Simulation summary

| Formula | Space group | Theory | ΔH_f [eV atom⁻¹] |
|---|---|---|---|
| Zr2MnSi2 | P4/mbm | r2SCAN meta-GGA | -0.78 |